* tetragonal Al$_2$SiS (space group I$\bar{4}$2d, No. 122): DFT-r2SCAN aa component of the lattice thermal conductivity tensor at room temperature (BTE with r2SCAN force constants) 24.17 W/(m K), r2SCAN lattice thermal conductivity κ$_L$ in the b direction at room temperature from the phonon Boltzmann equation 24.17 W/(m K), κ$_{ph}$ ∥ c (300 K, BTE, r2SCAN) 23.66 W/(m K), phonon mean-free-path at a normalised accumulated thermal conductivity of 0.5 at room temperature (Peierls–Boltzmann equation, r²SCAN) 109.8 nm, κ$_L$ (avg., isotopically pure, 300 K, r2SCAN-BTE) 24.16 W/(m K), four-phonon contribution to the total scattering rate of heat-carrying phonons at room temperature (BTE, r2SCAN) 7.7 %
* orthorhombic MoRhSi (space group Pnma, No. 62): DFT-r2SCAN volume per atom 13.9 Å³ per atom
* rhombohedral Y$_8$C$_3$N (space group R$\bar{3}$m, No. 166): DFT-PBEsol shear modulus of elasticity 35 GPa, modulus of elasticity 89 GPa
* orthorhombic HfTcB$_2$ (space group Pnma, No. 62), (301)-oriented surface: DFT-r2SCAN specific surface energy 3.01 J m⁻²
* MgNi2Ge2 (space group I4/mmm): DFT-r2SCAN magnetization M 0.00 μB per atom
* Na2CdSiO4 (space group I-42m): DFT-r2SCAN volume per atom 13.5 Å³ per atom
* hexagonal CaAu$_2$In (space group P6$_3$/mmc, No. 194): G₀W₀@r2SCAN G0W0 quasiparticle lifetime of electrons 2 eV above the Fermi level 8.5 fs, electron λ$_{inel}$ (2 eV, G₀W₀) 6.4 nm, electron λ$_{inel}$ (5 eV, G₀W₀) 1.1 nm, G0W0 quasiparticle lifetime of holes 2 eV below the Fermi level 6.5 fs, inelastic mean free path (IMFP) of 2 eV holes from G₀W₀ 5.8 nm
* monoclinic Sr$_3$Ga$_2$P$_4$ (space group C2/c, No. 15): Boltzmann equation in r2SCAN+U off-diagonal share of the phonon thermal conductivity at room temperature in an r2SCAN+U BTE calculation 7.50 %, lattice thermal conductivity anisotropy κ$_{max}$/κ$_{min}$ at room temperature (r2SCAN+U, BTE) 1.29, smallest principal value of the lattice thermal conductivity tensor at room temperature from the Boltzmann transport equation with r²SCAN+U 1.98 W/(m K), average phonon linewidth-to-frequency ratio at room temperature from the Boltzmann transport equation with r2SCAN+U 1.69 %, orientation-averaged phonon thermal conductivity at room temperature from r²SCAN+U Boltzmann transport calculations 2.33 W/(m K)
* wolframite-type scandium tantalate (space group P2/c, No. 13): DFT-HSE06 low-frequency dielectric constant 21.2
* orthorhombic BaDyCuTe$_3$ (space group Cmcm, No. 63): DD-RSH-CAM (remark: 4f levels left out) computed VBM–CBM gap 1.36 eV
* monoclinic Al$_2$Te$_4$O$_{11}$ (space group P2$_1$/c, No. 14): DFT-r2SCAN crystallographic density D$_x$ 5.03 g/cm³, decomposition energy ΔE$_d$ (compound minus competing phases) -2 meV atom⁻¹, cohesive energy (E$_{coh}$) 4.52 eV/atom
* PrAuSb2 (space group P4/nmm): r2SCAN, calibrated ¹²¹Sb isomer shift -0.66 mm/s
* monoclinic Sr$_4$V$_4$O$_{11}$ (space group C2/m, No. 12): DFT-r2SCAN crystallographic density D$_x$ 4.88 g/cm³, decomposition energy ΔE$_d$ (compound minus competing phases) 17 meV atom⁻¹, cohesive energy (E$_{coh}$) 5.96 eV/atom
* hexagonal Ta$_3$S$_4$ (space group P6$_3$/m, No. 176): DFT-r2SCAN shear modulus of elasticity 57 GPa, modulus of elasticity 143 GPa
* monoclinic MnPt$_2$Se$_6$ (space group C2/m, No. 12), temperature: 300: Boltzmann equation in the hybrid HSE06 HSE06-BTE average phonon linewidth normalized by frequency at room temperature 2.92 %, off-diagonal fraction κ$_{OD}$/κ$_L$ at room temperature from phonon Boltzmann transport at the HSE06 level 4.28 %
* tetragonal ScCu$_2$ (space group I4/mmm, No. 139): DFT-r2SCAN ΔE$_f$ -0.24 eV/atom
* monoclinic GeAsTe (space group C2/m, No. 12): rev-vdW-DF2 ΔE$_f$ 0.03 eV/atom
* CdI2-type hafnium disulfide: r2SCAN+D4 bulk modulus K 34 GPa [experiment: bulk modulus 31.9 GPa]
* monoclinic Ge$_2$Te$_3$ (space group C2/c, No. 15): DFT-HSE06 volume per atom 39.2 Å³ per atom
* ilmenite magnesium metastannate: r2SCAN+rVV10 largest eigenvalue of κ$_{lat}$ (r2SCAN, phonon BTE, T = 300 K) 15.05 W/(m K)
* Sr2Ti3O8 (space group C2/m): Boltzmann equation in r2SCAN+U average phonon linewidth-to-frequency ratio at room temperature from the Boltzmann transport equation with r2SCAN+U 8.84 %
* orthorhombic Ac$_4$As$_3$Se (space group Cmmm, No. 65): DFT-r2SCAN ΔE$_f$ -1.93 eV/atom
* orthorhombic Ag$_2$PbSeS$_2$ (space group Cmc2$_1$, No. 36), (110)-oriented surface: r2SCAN+rVV10 specific surface energy 0.22 J m⁻²
* triclinic Ca$_4$Ti$_3$SnSi$_4$O$_{20}$ (space group P$\bar{1}$, No. 2): DFT-r2SCAN aa component of the lattice thermal conductivity tensor at room temperature (BTE with r2SCAN force constants) 2.36 W/(m K), r2SCAN lattice thermal conductivity κ$_L$ in the b direction at room temperature from the phonon Boltzmann equation 2.60 W/(m K), κ$_{ph}$ ∥ c (300 K, BTE, r2SCAN) 2.24 W/(m K), phonon mean-free-path at a normalised accumulated thermal conductivity of 0.5 at room temperature (Peierls–Boltzmann equation, r²SCAN) 4.0 nm, κ$_L$ (avg., isotopically pure, 300 K, r2SCAN-BTE) 2.36 W/(m K), four-phonon contribution to the total scattering rate of heat-carrying phonons at room temperature (BTE, r2SCAN) 15.0 %
* tetragonal Ba$_2$HfTiO$_6$ (space group P4/mmm, No. 123), gap: HSE06, wavelength: 193, thickness: 500: r2SCAN with independent particles and HSE06's gap spread of the absorption onset energy E$_{onset}$ between polarisations 0.06 eV, optical absorption coefficient α at 193 nm 39.59 per μm, photovoltaic efficiency limit for an absorber thickness of 500 nm 0.0 %, independent-particle electronic dielectric constant 4.60, Abbe number 24.8
* monoclinic Mn$_4$FeAl$_5$ (space group C2/m, No. 12): DFT-r2SCAN crystallographic density D$_x$ 4.98 g/cm³, decomposition energy ΔE$_d$ (compound minus competing phases) 4 meV atom⁻¹, cohesive energy (E$_{coh}$) 3.86 eV/atom, N(E$_F$) 0.47 per eV per atom
* orthorhombic Ca$_2$Pd$_2$Bi (space group Fdd2, No. 43), (010)-oriented surface: DFT-r2SCAN specific surface energy 0.70 J m⁻²
* hexagonal PaSc (space group P$\bar{6}$m2, No. 187), (10$\bar{1}$0)-oriented surface: r2SCAN+rVV10 specific surface energy 1.73 J m⁻²
* Pd4AuCd (space group C2/m): DFT-r2SCAN volume per atom 15.9 Å³ per atom
* cubic Mo$_3$Zn$_2$N (space group P4$_1$32, No. 213): DFT-r2SCAN crystallographic density D$_x$ 9.26 g/cm³, decomposition energy ΔE$_d$ (compound minus competing phases) 33 meV atom⁻¹, cohesive energy (E$_{coh}$) 4.31 eV/atom, N(E$_F$) 0.54 per eV per atom
* orthorhombic Mg$_2$CdTe$_3$ (space group Cmc2$_1$, No. 36): DFT-r2SCAN volume per atom 34.3 Å³ per atom
* tetragonal Mg$_5$SeS$_4$ (space group I4/mmm, No. 139): DFT-r2SCAN aa component of the lattice thermal conductivity tensor at room temperature (BTE with r2SCAN force constants) 8.36 W/(m K), r2SCAN lattice thermal conductivity κ$_L$ in the b direction at room temperature from the phonon Boltzmann equation 8.36 W/(m K), κ$_{ph}$ ∥ c (300 K, BTE, r2SCAN) 5.76 W/(m K), phonon mean-free-path at a normalised accumulated thermal conductivity of 0.5 at room temperature (Peierls–Boltzmann equation, r²SCAN) 35.9 nm, κ$_L$ (avg., isotopically pure, 300 K, r2SCAN-BTE) 7.66 W/(m K), four-phonon contribution to the total scattering rate of heat-carrying phonons at room temperature (BTE, r2SCAN) 14.8 %